Computed values

monoclinic Sr3Al2Sn4 (C2/m, no. 12), (010) surface plane, 9.1 Å slab | r2SCAN | workfunction 3.4 eV
triclinic ZnPS3 (P-1, no. 2), ultrathin sheet, 2L | HSE06+D3 (remark: doubtful) | electron effective mass 0.63 m₀
HfSnSSe3, neutral Se monovacancy (site 2 of 3) in a sheet, 24-atom host supercell, chemical potentials taken from the elemental phases | r2SCAN | formation energy 1.2 eV
rhombohedral Co2AgSn4 (R-3m, no. 166) | HSE06 | near-Fermi-level density of states (DOS, window half-width ≈ 0.2 eV) 0.386 states/eV per atom
trigonal Pt3SeTe5 (P31m, no. 157), (10-10) surface plane, 18.1 Å slab | PBEsol | surface formation energy 0.9 J/m^2
CdCl2-type CdBr2 (R-3m), sheet, 1 layer | HSE06@PBE | electron affinity 3.6 eV
orthorhombic barium silicide (Pnma, no. 62), vanadium-for-Si substitution (site 2 of 3), substitution level 1/16 | r2SCAN | total spin moment m_s of the cell 3 μ_B | maximum site-projected spin moment 2.501 μ_B
Sr2Ir, (110) film, about 8 Å thick, with Pt for the outermost Ir | r2SCAN | workfunction 2.7 eV
NiAlS2 (I-42d) | r2SCAN | near-Fermi-level density of states (DOS, window half-width ≈ 0.4 eV) 0.434 states/eV per atom | degree of spin polarisation around E_F -97.97 % | maximum site-projected spin moment 0.879 μ_B
trigonal PbZnTe2 (P3m1, no. 156), ultrathin sheet, 2L | HISS+SOC (remark: doubtful) | electron affinity 4.2 eV
tetragonal BaCuAs (I41md, no. 109), (110) surface plane, 6.2 Å slab | HISS | calculated band gap 1.3 eV
orthorhombic IrPt2NiAl4 (Fmm2, no. 42) | r2SCAN | average volume per atom 14 Å3/atom